Calculated properties

Q: What does TASK on r2SCAN+rVV10 geometries give for a shorted capacitor of wurtzite Al0.67Sc0.33N (0001) between W(110) electrodes (8 cation planes thick, ordered alloy with zigzag chains of the rarer cation, bcc W strained to fit the film, abrupt single-domain model, with 1 N added for each outermost cation at its top interface, at the top electrode) (remark: the same calculation in r2SCAN+rVV10 missed its lab check; an electrode reconstructed; includes any change in the interface's bonding)?
A: The ΔΦB for electrons (P away from electrode − P toward electrode) is 0.58 eV.

Task: estimate the ωB97M-V/C-PCM//B3LYP-D4 result for the reaction of HF with TiF3–OTi(OH)3 (model compound for TiO2) that cleaves the Ti–O linkage in aqueous solution (3 extra explicit H2O, [etchant] = 1 M, incoming ligand coordinates to the metal first) (remark: this method missed its lab check; the metal has fewer neighbors than in many solids, so may react far more easily than its film; the metal may hold too few waters; ωB97M-V's barriers on metals are below measured ones; forms with a further bridge, which can be much lower, were left out).
Answer: maximum Gibbs energy rise from the reactants or any minimum to a later transition state at 25 °C 51.2 kJ/mol and log₁₀(k_TST/s⁻¹) per bond (25 °C, [etchant] = 1 M) 3.8

Q: What does DFT-PBEsol give for tetragonal Al3Nb (#139) (D0₂₂, uniaxial tension along [101], other stresses relaxed)?
A: The σ_true at 1% tensile strain is 2.52 GPa, the σ_true at 2.5% tensile strain is 5.99 GPa, the σ_true at 5% tensile strain is 10.9 GPa, the σ_true at 7.5% tensile strain is 14.9 GPa, the σ_true at 10% tensile strain is 17.9 GPa and the σ_true at 12.5% tensile strain is 19.8 GPa.

Q: What does rev-vdW-DF2 give for the reaction Si3H8* → SiH3SiHSiH3* + H* on Si-terminated tetragonal MoSi2(112) precovered with 3.6 (Cp) per nm² (1.65 nm² cell) (remark: the barrier may be too high, as the path starts above the reactants' lowest state; the layer rearranges into a higher form than its reference, and a lower one may exist; the search may have missed a lower arrangement of the layer)?
A: The breaking Si-H bond distance at the TS is 1.79 Å, the magnitude of the imaginary vibrational wavenumber at the saddle point, slab kept rigid is 501 cm-1, the q_Bader(ads) at the TS is -0.25 e and the ZPE(TS) − ZPE(reactant state) is -0.10 eV.

Q: What does DD-PBE0 on HSE06 geometries give for the Sn–vacancy complex (Sn(In)–V(P)) in InP (charge +1, spin 1/2, about Cs symmetry, nucleus: P with 3 In at 2.57 Å and 1 Sn at 2.61 Å, 4.83 Å from the atom with the most spin) (remark: this charge is never the stable one)?
A: The spin-up minus spin-down electron count in the atom's Voronoi cell is 0.030 electrons.

Q: What does ωB97M-V//ωB97X-D3(BJ) give for the gas-phase dissociation PtF(acac)⁺ → Pt(acac) + F⁺ (acac: acetylacetonato) (remark: not checked against measurements)?
A: The dissociation energy (T = 0 K) is 13.37 eV.

Q: What does rev-vdW-DF2 give for the reaction Rh(C2H4)2(acac)* → Rh(CH3C(O)CHC(CH2)O)(C2H4)2* + H* on Rh(111) precovered with 5.1 C2H5 per nm² (1.57 nm² cell, acac: acetylacetonate) (remark: this method missed its lab check on clean surfaces' barriers; the barrier may be too high, as the path starts above the reactants' lowest state; it binds differently on the clean surface)?
A: The difference in gas-referenced transition-state energy between the covered and clean surfaces (covered − clean) is 2.77 eV.

Q: What does PBEsol (partly with r2SCAN force constants) + T-matrix and Boltzmann transport give for an interstitial Cu atom (Cu(i)) in rutile O2Sn (1 × 10²⁰ cm⁻³ defects in the +2 charge state, 1 unpaired electron each, excluding scattering by free carriers) (remark: the same calculation in r2SCAN missed its lab check on dopants that give free carriers; the defect's scattering is probably a little low; leaves out scattering by the defect's spin or reorientation)?
A: The ⟨τph-def⁻¹⟩ at 1.5 THz is 6.7 ns⁻¹, the ⟨τph-def⁻¹⟩ at 2 THz is 34 ns⁻¹, the ⟨τph-def⁻¹⟩ at 3 THz is 97 ns⁻¹, the ⟨τph-def⁻¹⟩ at 4 THz is 100 ns⁻¹, the ⟨τph-def⁻¹⟩ at 6 THz is 120 ns⁻¹ and the ⟨τph-def⁻¹⟩ at 8 THz is 110 ns⁻¹.

Task: estimate the r2SCAN ΔSCF on r2SCAN+rVV10 geometries result for an O atom (bonded to Mo) of intact adsorbed MoO2Cl2 on bixbyite Y2O3 exposing an adsorbate-free (111) plane (adsorbate coverage of 0.52 per nm²) (remark: not checked against measurements; partly dissociated, with a bond stretched by over 18%; at best metastable, as a reacted form is lower).
Answer: initial-state contribution to the O 1s core-level shift relative to O bonded to Mo in gas-phase MoO2Cl2 -0.83 eV

Q: What does optB86b-vdW on r2SCAN geometries give for In migration by the vacancy mechanism in NiAl (Pm-3m) (starting from In on Ni's site and a vacancy of Ni, whose lowest pair has In moved to Al's site, rich limits set by the pure elements or spontaneous vacancies, ignoring other compounds) (remark: the same calculation in r2SCAN missed its lab check; an upper bound; diffusion in real samples may be far faster)?
A: The diffusion activation energy at the equilibrium vacancy concentration under Ni-rich conditions is 3.19 eV and the diffusion activation energy at the equilibrium vacancy concentration under Al-rich conditions is 2.13 eV.

Q: What does harmonic transition-state theory on optB88-vdW//rev-vdW-DF2 give for the reaction RhF6* → RhF5* + F* on Si-terminated MnP-type RhSi(011) (axes b < a < c) precovered with 7.6 CH3 per nm² (cell cross-section 1.58 nm^2) (remark: the same calculation in rev-vdW-DF2 missed its lab check on clean surfaces' barriers; the layer rearranges into a higher form than its reference, and a lower one may exist; the search may have missed a lower arrangement of the layer; any barrier to entering the layer is left out; may be too fast, as any rise to the separated fragments isn't counted)?
A: The log10 of the reactive sticking coefficient at 300 °C, neglecting site blocking by the layer is 0.0.

Task: estimate the DFT-r2SCAN result for AlP (space group F-43m) doped with 7.6×10²⁰ cm⁻³ Be occupying 3.12% of the Al sublattice (periodic dopant array, charge state q = 0, cell fixed to the undoped r2SCAN lattice, local symmetry -43m) (remark: not checked against measurements).
Answer: avg. NN bond length at the Be atom 2.239 Å, distance of Be from the ideal lattice position 0.00 Å and average first-shell distance around the replaced atom in the undoped lattice 2.372 Å

Q: What does r2SCAN+rVV10 give for the band of the Hf-O stretch of O bonded to Hf and Mo (mixed with the Hf-O stretch of OH bonded to three Hf; the lower in wavenumber of 2 such; one mode per cell) at the reacting site after the step O-H* + O-MoO2Cl* → (O)2MoO2* + HCl (earlier: MoO2Cl2 binds at O-H and loses Cl as HCl) on (-111) facet of monoclinic HfO2 hydroxylated to 2.3 terminal and 2.3 bridging OH sites per nm² (supercell cross-section 1.3 nm²) (remark: not checked against measurements; other bonds also changed, which the equation doesn't show; the product may have lower forms; less sure, as it couples to atoms that were held)?
A: The infrared intensity I⊥ (per cell, field perpendicular to the surface plane) is 0.8 km/mol.

Task: estimate the r2SCAN+rVV10 result for one Sr atom on a free-standing octahedral (1T) ZrS2 monolayer missing one S atom from the upper face and a nearest S atom from the lower face (at its final position after adsorption).
Answer: Bader charge of Sr 1.55 e, nearest-neighbour Sr–S distance 2.83 Å and nearest-neighbour Sr–Zr distance 3.53 Å

Q: What does PBEsol on HSE06 geometries give for Cu on Zn's site next to Ga on Zn's site in wurtzite ZnO (P63mc) (charge +1, spin 1/2, about C1 symmetry, nucleus: Cu with 4 O at 1.91 to 2.20 Å, part of the defect and with the most spin) (remark: not checked against measurements)?
A: The ⁶³Cu quadrupole coupling constant CQ is 80.1 MHz.

Task: estimate the DFT-HSE06 result for the Cl–Ga complex (Cl(O)–Ga(Al)) in sapphire (Al2O3) (charge +2, spin 1/2, about C1 symmetry, nucleus: Ga with 4 O at 1.80 to 2.11 Å and 1 Cl at 2.33 Å, part of the defect, 2.63 Å from the atom with the most spin) (remark: the isotropic part lacks core polarization).
Answer: smallest-magnitude principal value of the ⁶⁹Ga hyperfine tensor -18.7 MHz, ⁶⁹Ga A-tensor eigenvalue of intermediate magnitude -20.2 MHz and ⁶⁹Ga principal hyperfine coupling constant (largest in magnitude) -20.6 MHz

Q: What does harmonic transition-state theory on RPBE//rev-vdW-DF2 give for the CH3CH2OH* → CH3CHOH* + H* step on ruthenium(0001) carrying 1.9 preadsorbed 1,3-cyclohexadiene (chd) molecules per nm² (1.59 nm² cell, chd: 1,3-cyclohexadiene) (remark: the reactant is unbound in this method, so this means little)?
A: The log10 kf(200 °C) in s⁻¹ is 3.7, the log10 kf(300 °C) in s⁻¹ is 5.2 and the log10 kf(400 °C) in s⁻¹ is 6.3.

Task: estimate the optB86b-vdW on r2SCAN geometries result for Fe diffusing by the vacancy mechanism in hexagonal Ti (#194) (substitutional on the Ti site, paired with V_Ti) (remark: the same calculation in r2SCAN missed its lab check on differences between solutes; a lower path may be missing).
Answer: activation energy of diffusion with equilibrium vacancies 2.71 eV and activation energy of diffusion at a fixed vacancy concentration 0.53 eV

Q: What does PBEsol on rescaled r2SCAN geometries give for a pair of substitutional titanium (replacing aluminum) and interstitial oxygen atoms in cubic Al (#225) (108-site supercell, pair separation 3.48 Å, 2 common host neighbors, O coordinated by 4 Al) (remark: not checked against measurements; the interaction reaches far, so further shells and periodic images may matter)?
A: The E_bind (> 0 attractive, < 0 repulsive) is -0.068 eV.

Q: What does DFT-r2SCAN give for Hf on Al's site next to a vacancy of Al in rhombohedral LaAlO3 (R-3c) (in its lowest form at each charge) (remark: rough, as the host's stress is far from linear; not checked against measurements)?
A: The lowest principal value of the force dipole tensor at defect charge q = -2, Fermi level at the top of the valence band (positive when it dilates the crystal) is 27.8 eV, the middle of the three eigenvalues of the elastic dipole P, charge state q = -2, Fermi level pinned at the VBM, P > 0 for expansion is 28.7 eV and the highest elastic dipole principal value for the defect with charge -2, Fermi level at the top of the valence band (expansion positive) is 30.8 eV.

Q: What does RPBE give for As-doped Σ9 (114)[1-10] symmetric tilt grain boundary in bcc Mo (one segregated atom for every 0.84 nm² of boundary) (remark: the same calculation in r2SCAN missed its lab check)?
A: The ΔE_seg for the most stable segregation site, bulk Mo substitutional reference (negative = attractive) is -1.41 eV.

Q: What does DFT-r2SCAN give for an O atom (neighbours Zn at 1.95 Å (which has 3 O), Zn at 1.99 Å (4 O), Ga at 2.06 Å (5 O), Zn at 2.11 Å (5 O); 2.63 Å from the defect) at an O vacancy (charge +2; the missing O was bonded to 4 Zn; nearest metals Zn at 2.2 Å, Zn at 2.6 Å, Zn at 2.8 Å, Ga at 3.1 Å and Zn at 3.3 Å) in amorphous Ga-Zn mixed oxide with a molar Ga-to-Zn ratio of 1:2 (remark: not checked against measurements; a learned potential made the glass; includes a lasting rearrangement of the glass; without the cell's charged background, about 0.2 eV higher per unit of positive charge; with the core hole its sign may differ)?
A: The O 1s BE shift (initial state only) vs. mean O BE of the defect-free film is 0.32 eV and the defect-induced initial-state shift in the O 1s binding energy of the same atom is 0.68 eV.

Q: What does B3LYP-D4/C-PCM give for the initial intermediate in the rupture of the Si-N bond of Si(OH)3-NH2, a molecular model of silicon nitride, by the OH⁻ anion in water (2 further explicit waters, etchant at 1 mol/L, associative path; at this point: adduct)?
A: The Si-N bond distance (bond to the leaving group) is 1.768 Å.

Q: What does DFT-r2SCAN give for F occupying the oxygen site in amorphous 1:3:6 In-Ga-Zn oxide (former O site (originally Zn/Zn/Ga/In neighbors at 1.92/1.97/2.03/2.23 Å), EF at CB edge, vs. 1/2 F2 and 1/2 O2) (remark: a learned potential made the glass; not checked against measurements; one site in one model; a lower form of another sort isn't counted)?
A: The E_f (q = +1) is -0.74 eV.